Computed values

| crystal | case | method | shortest Cl–Zr distance between the molecule and the surface (Cl in the molecule, Zr in the surface) [Å] | shortest Hf–O distance between the molecule and the surface (Hf in the molecule, O in the surface) [Å] | height of the precursor's Hf relative to the undisturbed layer's topmost non-H atom [Å] | net QTAIM (Bader) charge of the adsorbed species [e] |
|---|---|---|---|---|---|---|
| monoclinic ZrO₂(1̄11), hydroxylated (4.5 bridging OH per nm²) | HfCl4 adsorbed on a full inhibitor layer of (dimethylamino)trimethylsilane (bound by SiMe3(NMe2) + H* → SiC3H9* + C2H7N; 3.0 per nm²), less one molecule per cell,, 1.33 nm² cell | r2SCAN+rVV10 | 2.57 | 2.02 | -2.0 | -0.15 |